the nickel ruthenium boride NiRu7B16 (Imm2) was studied in r2SCAN, where its net magnetic moment equals 0.00 μB per atom.
The (0001) surface plane of indium tantalum sulfide In2Ta3S6 (P-62m) was studied in r2SCAN, where its work function equals 4.01 eV.
Within r2SCAN, the (2-1-12) surface plane of zinc gallium oxide Zn6Ga2O9 (P-31m) is found to have a surface energy of 0.86 J/m².
the manganese scandium oxide MnSc2O4 (Cmcm) was studied in r2SCAN+U, where its density equals 4.41 g/cm³ and its energy above competing phases equals 76 meV/atom.